DFT results

tetragonal ScAsTe in P4/nmm by r2SCAN => density of states within about 0.2 eV of the Fermi level 0.350 states/eV per atom, shear modulus (Hill average) 38.69 GPa, Young's modulus (Hill average) 98.14 GPa, elastic constant C11 144.1 GPa, elastic constant C12 61.99 GPa, elastic constant C13 45.75 GPa
tetragonal VIr₄Fe₃ in I4/mmm by PET-OMat-S (machine-learned potential) (remark: not the ground state; doubtful: it relaxed to a cell whose proportions differ from the given one's by over 8%) => formation energy -0.22 eV/atom
monoclinic ZrTaSnTe₆ in Cm by r2SCAN+rVV10 => density 6.979 g/cm³, mean distance to the nearest neighbour 2.840 Å, lattice constant a 21.44 Å, lattice constant b 3.873 Å, lattice constant c 6.631 Å, β of the conventional cell 91.77 °
FePd2PtNi4 in Pmmm by r2SCAN => lattice constant a 3.590 Å, lattice constant b 3.754 Å, lattice constant c 7.454 Å, density 11.55 g/cm³, mean distance to the nearest neighbour 2.547 Å
Cs2KNiF6 in Fm-3m by LDA+U => density of states within about 0.2 eV of the Fermi level 0.515 states/eV per atom, spin polarisation near the Fermi level 100 %, largest spin moment on one atom 1.278 μB
2H-vanadium(IV) sulfide in P6₃/mmc by r2SCAN (remark: doubtful: it includes the strain energy of another functional's geometry) => energy relative to the octahedral (1T) structure -64.45 meV/atom
monoclinic Ca₃MgGe₆ in Pm by r2SCAN+SOC => volume 26.5 Å³/atom
trigonal Ni₅AuIn₉ in P31m by r2SCAN => volume 18.3 Å³/atom
rhombohedral Co₃Sn₂AgIn₂ in R3m by HSE06 (remark: doubtful: the cell isn't fully relaxed) => magnetic moment 0.72 μB/atom
CoPtNi in P3m1, +3% biaxial strain in the (11-20) plane, other dimensions held by r2SCAN => density of states within about 0.2 eV of the Fermi level 1.036 states/eV per atom, mean Fermi velocity 3.624 10⁵ m/s, spin polarisation near the Fermi level -68.98 %, largest spin moment on one atom 2.063 μB
TiVMoGa4 in I-4m2 by PET-OMAD-S (machine-learned potential) (remark: without LO-TO splitting) => highest zone-center phonon 308 cm-1
orthorhombic ordered Ta₃Te₁.₅S₀.₅ in Amm2, under 6 GPa pressure by rev-vdW-DF2 => volume 19.9 Å³/atom
Zn5In2S8 in I-4m2, -1.6% uniaxial strain along [110] by HSE06 => lattice constant a 7.689 Å, lattice constant c 11.07 Å, density 4.126 g/cm³, mean distance to the nearest neighbour 2.342 Å, shortest distance from S to its first shell of neighbours 2.308 Å, longest distance from S to its first shell of neighbours 2.507 Å
tetragonal Zr₄N₂O₅ in I4cm, +1% (110) biaxial strain by HSE06 => calculated smallest direct gap 3.776 eV
antiperovskite Sr₃SnO in Pm3̄m by optB88-vdW => longitudinal speed of sound in a polycrystal 4.583 km/s, transverse speed of sound in a polycrystal 2.844 km/s, elastic Debye temperature 310.4 K
NbW4Mo in C2/m by LDA => density of states within about 0.2 eV of the Fermi level 0.423 states/eV per atom
monoclinic Pd₆Au₅Ag in P2/m by r2SCAN (remark: without LO-TO splitting) => highest zone-center phonon 187 cm-1
orthorhombic Au₂GeSe₃ in Cmc2₁, +0.75% (100) biaxial strain by r2SCAN+D3(BJ) => longest distance from Au to its first shell of neighbours 2.442 Å, strain normal to the (100) plane -1.201 %
tetragonal Cd₂CoPtN in P4/mmm by WC => calculated band gap 0.00 eV
orthorhombic ordered In₀.₅Al₃.₅NSb₃ in Pmm2 by PBEsol => density of states within about 0.4 eV of the Fermi level 0.290 states/eV per atom
monoclinic SnReTe₄ in C2/m by rVV10 => density of states within about 0.2 eV of the Fermi level 0.682 states/eV per atom, spin polarisation near the Fermi level 1.30 %, largest spin moment on one atom 0.766 μB
D019 Ni₃In, under 8 GPa pressure by SevenNet-0 (machine-learned potential) => volume 12.5 Å³/atom
monoclinic W₂N₃I₃ in Pm, keeping the U₂N₃I₃ lattice by HSEsol => calculated smallest direct gap 0.958 eV
rhombohedral CuAuSn₆ in R3̄ by PBEsol => lattice constant a 6.537 Å, lattice constant c 15.48 Å, density 8.459 g/cm³, mean distance to the nearest neighbour 2.644 Å